Relaxed structures from a DFT study of Ge on B's site at the As core of the 90° Shockley partial in BAs (F-43m)

They can include metastable forms and reference structures, such as a clean host or a free molecule. Learned potentials proposed many of the starting structures, and made any amorphous part.

The defect in the dipole's cell (As288B287Ge, charge -3), relaxed in r2SCAN:
576
Lattice="16.5858 -16.6472 0.0114 18.557 16.6472 -0.0169 0 0 13.5337" pbc="T T T"
As 17.354 -14.21 0.033
B 19.258 -13.496 0.032
As 13.301 -11.446 0.015
As 19.163 -11.425 0.022
B 15.251 -10.738 0.023
B 21.075 -10.704 0.015
As 15.211 -8.655 0.017
As 21.041 -8.653 0.012
B 17.166 -7.964 0.017
As 17.18 -5.888 0.018
As 22.976 -5.929 0.003
B 24.914 -5.292 0.015
B 7.257 -5.171 0.011
B 13.264 -5.174 0.012
B 19.14 -5.201 0.014
As 24.941 -3.265 0.013
As 30.631 -3.183 0.015
As 7.193 -3.078 0.007
As 13.34 -3.087 0.014
As 19.22 -3.128 0.017
B 26.857 -2.597 0.006
B 3.224 -2.432 0.032
B 15.352 -2.414 0.017
B 21.183 -2.447 0.01
As 21.361 -0.372 0.004
As 32.366 -0.39 0.009
As 15.567 -0.338 0.031
B 30.412 0.232 0.004
B 17.549 0.349 0.019
As 17.783 2.423 0.016
As 6.501 2.49 0.011
As 12.063 2.558 0.027
B 19.772 3.113 0.014
B 32.008 3.125 -0.005
B 13.997 3.184 0.012
As 14.074 5.236 0.007
As 19.884 5.189 0.01
B 16.018 5.911 0.008
B 21.869 5.87 0.009
As 16.05 7.972 0.006
As 21.903 7.956 0.007
B 23.874 8.649 0.004
B 12.194 8.651 -0.001
B 17.994 8.663 0.006
As 12.182 10.69 0.001
As 17.977 10.733 0.005
As 23.86 10.747 0.003
B 14.1 11.404 0
B 19.917 11.431 0.007
As 19.846 13.506 0.01
B 15.951 14.175 0.001
As 3.015 -0.339 0.081
B 1.027 0.349 0.054
B 6.752 0.394 0.083
B 11.601 0.574 0.302
B 9.952 0.569 0.998
As 9.33 2.546 1.53
As 10.304 -3.006 1.594
B 7.369 5.974 1.645
As 14.438 -14.232 1.721
B 16.356 -13.506 1.722
As 16.249 -11.433 1.715
As 22.048 -11.394 1.697
B 12.287 -10.76 1.711
B 18.181 -10.731 1.712
As 12.252 -8.655 1.702
As 18.142 -8.66 1.708
As 23.936 -8.642 1.679
B 8.287 -7.964 1.707
B 14.224 -7.959 1.711
B 20.08 -7.962 1.705
B 25.879 -7.992 1.694
As 25.877 -5.963 1.699
As 14.234 -5.869 1.711
As 20.093 -5.899 1.706
As 8.29 -5.839 1.698
B 27.806 -5.284 1.703
B 16.214 -5.19 1.711
B 22.037 -5.222 1.698
B 10.28 -5.125 1.652
As 22.102 -3.158 1.703
As 27.805 -3.246 1.704
As 4.25 -3.106 1.724
As 16.293 -3.111 1.717
B 24.049 -2.511 1.703
B 29.693 -2.485 1.707
B 6.205 -2.366 1.735
B 12.385 -2.353 1.688
B 18.279 -2.426 1.712
As 18.46 -0.351 1.721
As 24.16 -0.432 1.706
As 29.418 -0.42 1.709
B 26.16 0.195 1.704
B 20.449 0.332 1.712
B 33.258 0.327 1.712
B 14.687 0.367 1.732
As 26.46 2.208 1.702
As 14.894 2.444 1.706
As 20.722 2.403 1.706
As 3.657 2.454 1.716
Ge 28.808 2.849 1.702
B 16.855 3.129 1.708
B 22.759 3.068 1.704
B 5.529 3.198 1.694
B 11.179 3.312 1.687
As 16.96 5.202 1.701
As 22.847 5.157 1.7
As 11.206 5.316 1.692
As 28.825 5.273 1.695
B 24.851 5.824 1.698
B 13.142 5.945 1.695
B 18.924 5.892 1.701
As 24.874 7.946 1.695
As 13.158 7.983 1.694
As 18.963 7.968 1.699
B 15.089 8.669 1.696
B 20.924 8.66 1.698
As 15.069 10.726 1.696
As 20.911 10.744 1.699
B 16.996 11.421 1.697
B 22.867 11.453 1.698
As 16.925 13.487 1.697
B 18.839 14.196 1.7
As 18.64 16.289 1.71
As 12.725 -0.281 1.772
B 3.986 0.374 1.781
As 6.048 -0.265 1.876
As 9.847 -0.235 3.032
B 9.405 -2.298 3.295
B 8.355 3.283 3.253
As 8.336 5.305 3.315
As 17.353 -14.209 3.417
B 19.258 -13.492 3.415
As 13.301 -11.448 3.408
As 19.162 -11.425 3.404
B 15.251 -10.74 3.404
B 21.079 -10.716 3.396
As 9.272 -8.666 3.411
As 15.212 -8.658 3.402
As 21.043 -8.66 3.394
B 11.252 -7.952 3.392
B 17.167 -7.966 3.4
B 22.973 -7.972 3.378
As 17.183 -5.89 3.4
As 22.976 -5.93 3.388
As 11.258 -5.833 3.374
B 24.914 -5.294 3.385
B 13.252 -5.159 3.404
B 19.141 -5.2 3.398
B 7.309 -5.112 3.401
As 24.941 -3.266 3.392
As 30.633 -3.181 3.399
As 13.307 -3.062 3.413
As 19.223 -3.128 3.401
As 7.3 -2.975 3.397
B 26.857 -2.598 3.401
B 3.205 -2.436 3.408
B 15.334 -2.407 3.412
B 21.185 -2.447 3.4
As 21.364 -0.372 3.413
As 32.369 -0.389 3.417
As 2.987 -0.342 3.426
B 30.414 0.232 3.414
B 1.013 0.35 3.411
B 23.339 0.27 3.439
B 11.788 0.398 3.447
B 17.535 0.351 3.426
As 23.671 2.34 3.439
As 17.783 2.425 3.402
As 12.026 2.486 3.375
As 6.479 2.559 3.4
B 13.973 3.148 3.394
B 19.774 3.115 3.398
B 32.009 3.124 3.409
As 25.832 5.112 3.408
As 14.062 5.215 3.387
As 19.886 5.193 3.392
B 16.01 5.898 3.391
B 21.874 5.876 3.391
B 27.825 5.865 3.416
B 10.255 5.976 3.375
As 10.255 8 3.382
As 16.044 7.964 3.388
As 21.911 7.967 3.388
B 12.195 8.657 3.383
B 17.989 8.658 3.39
B 23.889 8.667 3.386
As 12.183 10.694 3.383
As 17.972 10.729 3.39
As 23.887 10.78 3.385
B 14.102 11.407 3.39
B 19.911 11.427 3.39
As 19.835 13.502 3.391
B 15.953 14.176 3.395
As 26.652 -0.589 3.5
As 15.537 -0.331 3.451
B 25.752 2.985 3.459
As 30.141 2.284 3.571
B 6.935 0.564 3.701
B 8.577 0.561 4.409
As 9.195 2.527 4.931
As 10.292 -3.006 5.046
B 7.375 5.96 5.031
As 14.452 -14.229 5.125
B 16.366 -13.506 5.116
As 16.248 -11.433 5.101
As 22.045 -11.387 5.095
B 12.29 -10.753 5.095
B 18.181 -10.732 5.097
As 12.256 -8.658 5.084
As 18.14 -8.661 5.093
As 23.939 -8.648 5.065
B 8.283 -7.961 5.099
B 14.224 -7.961 5.091
B 20.078 -7.966 5.087
B 25.875 -7.981 5.08
As 25.869 -5.953 5.084
As 14.238 -5.874 5.089
As 20.091 -5.904 5.088
As 8.288 -5.843 5.092
B 27.806 -5.297 5.087
B 16.217 -5.193 5.091
B 22.032 -5.229 5.082
B 10.274 -5.127 5.072
As 27.788 -3.269 5.089
As 22.097 -3.173 5.088
As 4.23 -3.124 5.091
As 16.301 -3.116 5.094
B 24.038 -2.554 5.089
B 29.659 -2.513 5.096
B 6.163 -2.37 5.088
B 18.285 -2.426 5.093
B 12.335 -2.347 5.127
As 24.317 -0.532 5.095
As 18.474 -0.351 5.102
As 29.496 -0.433 5.107
B 20.444 0.337 5.096
B 27.55 0.28 5.083
B 33.287 0.332 5.106
B 3.86 0.369 5.131
As 26.996 2.314 5.087
As 14.878 2.443 5.096
As 20.707 2.409 5.096
As 3.651 2.459 5.097
B 16.85 3.124 5.091
B 22.719 3.086 5.102
B 28.976 3.071 5.135
B 5.531 3.216 5.096
B 11.131 3.184 5.062
As 11.178 5.244 5.062
As 16.958 5.2 5.085
As 22.838 5.169 5.087
As 28.889 5.161 5.084
B 24.842 5.844 5.086
B 13.121 5.912 5.076
B 18.924 5.888 5.085
As 13.146 7.964 5.074
As 18.962 7.964 5.082
As 24.869 7.955 5.081
B 15.084 8.654 5.078
B 20.922 8.655 5.082
As 15.069 10.713 5.078
As 20.906 10.737 5.08
B 16.996 11.42 5.082
B 22.859 11.44 5.078
As 16.929 13.489 5.086
B 18.847 14.197 5.087
As 18.671 16.292 5.102
As 5.809 -0.286 5.179
As 12.491 -0.256 5.248
B 14.567 0.374 5.155
As 8.682 -0.265 6.41
B 9.137 -2.328 6.67
As 26.662 -0.582 6.681
B 8.353 3.262 6.664
As 8.327 5.29 6.718
As 17.36 -14.209 6.808
B 19.262 -13.495 6.802
As 13.296 -11.454 6.79
As 19.164 -11.425 6.79
B 15.246 -10.741 6.791
B 21.076 -10.703 6.782
As 9.281 -8.69 6.784
As 15.208 -8.659 6.786
As 21.042 -8.652 6.779
B 11.256 -7.969 6.772
B 17.164 -7.965 6.785
B 22.973 -7.968 6.761
As 11.271 -5.86 6.755
As 17.18 -5.889 6.785
As 22.978 -5.927 6.771
B 24.915 -5.291 6.783
B 7.256 -5.169 6.781
B 13.262 -5.176 6.78
B 19.14 -5.2 6.782
As 24.945 -3.264 6.783
As 30.633 -3.196 6.783
As 7.193 -3.078 6.775
As 13.34 -3.088 6.782
As 19.222 -3.126 6.786
B 26.859 -2.596 6.775
B 3.224 -2.432 6.8
B 15.351 -2.415 6.784
B 21.186 -2.443 6.779
As 21.368 -0.368 6.776
As 32.338 -0.373 6.787
As 3.016 -0.339 6.849
As 15.566 -0.339 6.799
B 17.548 0.349 6.788
B 23.345 0.277 6.751
B 30.368 0.272 6.817
B 1.03 0.35 6.826
B 6.753 0.395 6.85
As 23.713 2.34 6.757
As 30.002 2.35 6.817
As 17.781 2.423 6.786
As 6.502 2.49 6.777
As 12.062 2.558 6.793
B 25.822 2.983 6.752
B 19.769 3.113 6.787
B 31.948 3.114 6.789
B 13.996 3.185 6.779
As 25.845 5.105 6.757
As 14.074 5.236 6.773
As 19.883 5.189 6.779
B 27.841 5.829 6.77
B 16.017 5.911 6.774
B 21.869 5.871 6.78
B 10.253 5.956 6.751
As 10.254 7.988 6.755
As 16.05 7.972 6.772
As 21.903 7.956 6.776
B 12.193 8.649 6.765
B 23.874 8.648 6.774
B 17.993 8.663 6.773
As 12.182 10.688 6.768
As 17.976 10.733 6.774
As 23.86 10.746 6.771
B 14.102 11.397 6.765
B 19.917 11.431 6.774
As 19.846 13.506 6.779
B 15.942 14.185 6.77
B 11.601 0.574 7.069
B 9.952 0.569 7.764
As 9.331 2.545 8.297
As 23.936 -8.643 8.446
B 10.28 -5.127 8.419
As 10.304 -3.007 8.361
B 7.369 5.974 8.412
As 14.429 -14.225 8.488
B 16.352 -13.505 8.489
As 16.249 -11.432 8.481
As 22.049 -11.394 8.464
B 12.261 -10.791 8.478
B 18.181 -10.73 8.479
As 12.24 -8.679 8.469
As 18.142 -8.659 8.475
B 8.29 -7.97 8.474
B 14.214 -7.971 8.478
B 20.081 -7.96 8.472
B 25.879 -7.995 8.461
As 25.876 -5.967 8.466
As 14.23 -5.876 8.478
As 20.096 -5.895 8.472
As 8.291 -5.843 8.465
B 27.803 -5.291 8.47
B 16.211 -5.194 8.478
B 22.042 -5.216 8.465
As 27.804 -3.255 8.471
As 4.251 -3.106 8.491
As 16.292 -3.113 8.484
As 22.113 -3.149 8.47
B 24.064 -2.494 8.47
B 29.699 -2.514 8.474
B 6.205 -2.364 8.502
B 12.384 -2.353 8.455
B 18.278 -2.426 8.479
As 29.399 -0.474 8.476
As 18.46 -0.35 8.488
As 24.202 -0.403 8.472
As 12.724 -0.281 8.539
B 20.449 0.334 8.479
B 26.239 0.254 8.471
B 33.253 0.335 8.479
B 3.989 0.375 8.548
B 14.685 0.367 8.499
As 26.752 2.279 8.469
As 14.891 2.445 8.473
As 20.729 2.403 8.473
As 3.662 2.454 8.483
B 28.878 2.957 8.468
B 16.851 3.13 8.474
B 22.773 3.067 8.471
B 5.533 3.198 8.461
B 11.179 3.312 8.454
As 28.835 5.098 8.463
As 16.959 5.203 8.468
As 22.853 5.156 8.467
As 11.206 5.316 8.459
B 24.86 5.819 8.465
B 13.142 5.945 8.462
B 18.923 5.893 8.468
As 24.877 7.942 8.461
As 13.158 7.982 8.46
As 18.962 7.968 8.466
B 15.09 8.667 8.463
B 20.923 8.661 8.465
As 15.07 10.722 8.462
As 20.911 10.744 8.466
B 16.994 11.425 8.464
B 22.866 11.453 8.465
As 16.92 13.493 8.464
B 18.836 14.198 8.467
As 18.635 16.29 8.477
As 6.049 -0.264 8.643
As 9.847 -0.235 9.799
B 8.356 3.283 10.02
B 22.973 -7.971 10.145
As 11.257 -5.838 10.139
B 9.405 -2.298 10.061
B 30.37 0.272 10.134
As 30.001 2.35 10.122
As 12.025 2.486 10.142
B 31.948 3.113 10.15
As 8.336 5.304 10.082
B 10.255 5.976 10.143
As 10.255 7.999 10.149
B 23.889 8.667 10.15
As 17.359 -14.208 10.176
B 19.262 -13.491 10.178
As 13.296 -11.456 10.167
As 19.163 -11.424 10.17
B 15.247 -10.743 10.17
B 21.08 -10.716 10.162
As 9.28 -8.69 10.162
As 15.209 -8.662 10.167
As 21.044 -8.659 10.16
B 11.251 -7.958 10.154
B 17.165 -7.967 10.166
As 17.182 -5.891 10.166
As 22.977 -5.929 10.154
B 24.916 -5.293 10.151
B 13.251 -5.161 10.17
B 19.141 -5.199 10.164
B 7.308 -5.11 10.164
As 24.945 -3.264 10.157
As 30.635 -3.195 10.165
As 13.306 -3.064 10.179
As 19.225 -3.127 10.166
As 7.3 -2.974 10.163
B 26.859 -2.596 10.167
B 3.205 -2.436 10.174
B 15.333 -2.407 10.178
B 21.188 -2.443 10.164
As 21.371 -0.369 10.175
As 32.342 -0.372 10.172
As 2.988 -0.342 10.191
As 15.536 -0.332 10.217
B 23.346 0.278 10.195
B 1.016 0.351 10.174
B 11.787 0.398 10.214
B 17.534 0.352 10.191
As 23.714 2.34 10.183
As 17.781 2.425 10.166
As 6.48 2.559 10.167
B 25.823 2.982 10.185
B 13.972 3.148 10.161
B 19.77 3.115 10.158
As 25.845 5.105 10.172
As 14.062 5.215 10.154
As 19.886 5.193 10.157
B 27.841 5.829 10.154
B 16.01 5.899 10.159
B 21.874 5.877 10.154
As 16.044 7.965 10.156
As 21.911 7.967 10.153
B 12.195 8.655 10.151
B 17.989 8.658 10.156
As 12.183 10.692 10.15
As 17.972 10.729 10.155
As 23.888 10.78 10.151
B 14.104 11.399 10.159
B 19.91 11.427 10.156
As 19.835 13.502 10.156
B 15.945 14.186 10.159
As 26.662 -0.582 10.261
B 6.936 0.564 10.468
B 8.577 0.561 11.176
As 9.195 2.527 11.698
As 12.256 -8.658 11.847
As 23.939 -8.648 11.831
B 8.283 -7.961 11.846
B 25.875 -7.981 11.847
B 22.032 -5.229 11.848
B 10.274 -5.127 11.835
As 10.292 -3.006 11.811
As 24.316 -0.532 11.849
As 29.496 -0.434 11.843
As 20.707 2.409 11.849
B 22.719 3.086 11.838
B 28.976 3.071 11.802
B 11.131 3.184 11.829
As 11.178 5.244 11.83
As 22.838 5.169 11.847
As 28.889 5.161 11.841
B 24.842 5.844 11.842
B 13.121 5.912 11.843
B 18.924 5.888 11.85
B 7.375 5.96 11.798
As 13.146 7.964 11.842
As 18.962 7.964 11.848
As 24.869 7.955 11.843
B 15.084 8.654 11.848
B 20.922 8.655 11.847
As 15.069 10.713 11.847
As 20.906 10.736 11.845
B 16.996 11.42 11.847
B 22.859 11.44 11.843
As 16.929 13.489 11.846
As 14.452 -14.229 11.852
B 16.366 -13.506 11.863
As 16.248 -11.433 11.863
As 22.045 -11.387 11.862
B 12.29 -10.753 11.854
B 18.181 -10.732 11.863
As 18.14 -8.661 11.858
B 14.224 -7.961 11.856
B 20.078 -7.966 11.853
As 25.869 -5.953 11.851
As 14.238 -5.874 11.855
As 20.09 -5.904 11.854
As 8.288 -5.843 11.85
B 27.805 -5.297 11.854
B 16.217 -5.193 11.857
As 27.789 -3.269 11.854
As 22.097 -3.174 11.852
As 4.23 -3.124 11.857
As 16.301 -3.116 11.86
B 24.037 -2.555 11.852
B 29.66 -2.513 11.85
B 6.163 -2.37 11.854
B 18.285 -2.426 11.857
B 12.335 -2.347 11.893
As 18.474 -0.351 11.865
As 5.809 -0.286 11.945
B 20.444 0.337 11.855
B 27.552 0.28 11.86
B 33.287 0.332 11.859
B 3.86 0.369 11.897
B 14.567 0.374 11.921
As 26.996 2.315 11.851
As 14.878 2.443 11.863
As 3.651 2.459 11.863
B 16.85 3.124 11.856
B 5.531 3.216 11.863
As 16.958 5.2 11.851
B 18.847 14.197 11.851
As 18.671 16.292 11.86
As 12.491 -0.256 12.015
As 8.682 -0.265 13.177
B 9.137 -2.328 13.436
As 26.648 -0.589 13.44
As 30.141 2.284 13.368
B 8.352 3.263 13.431
As 9.273 -8.665 13.536
B 11.257 -7.963 13.534
B 22.972 -7.969 13.527
As 11.272 -5.855 13.52
B 23.337 0.27 13.507
As 23.67 2.34 13.502
B 25.752 2.985 13.478
As 25.831 5.113 13.522
As 8.327 5.29 13.485
B 27.825 5.866 13.508
B 10.253 5.957 13.518
As 10.254 7.989 13.522
